Simulation summary

HSE06 run on Rh1 Ru5 in #155, neutral C interstitial, 24 atoms/cell finished: density of states within about 0.4 eV of the Fermi energy = 0.686 states/eV per atom
SCAN+rVV10 run on Se3 Y4 Zn1 in #139, neutral vacancy on the Se sublattice (site 1 of 2), 32 atoms/cell finished: density of states within about 0.4 eV of the Fermi energy = 0.509 states/eV per atom